Calculated properties

According to r²SCAN+rVV10, a surface O atom (bonded to Hf, and to Si of the adsorbate; accepting an H bond from O; 1.0 Å below the adsorbate-free surface's top heavy atom) beside reacted SiI4 (split into I3Si (on O) and I (on Hf)) on amorphous HfO2 with 6.7 OH per nm² (coverage 0.84 per nm²) (remark: one small patch, and a learned potential made the glass; other products may be lower) has an O-Hf bond distance of 2.14 Å, a d(O–Si_ads) of 1.61 Å and an acceptor···H separation in the H bond accepted from O–H of 1.66 Å.